First-principles data

rev-vdW-DF2 gives the band of the symmetric Ge-H stretch of GeH3 bonded to Ge (one mode per cell) at the reacting site after the step GeH4(g) → GeH3* + H* (at neighbouring atoms of two dimers in one row (bare Ge and bare Ge)) on pristine Si(001)(2×1) (2.4 nm² surface cell) (remark: the product may have lower forms) an average length of the bonds undergoing the stretching vibration of 1.541 Å.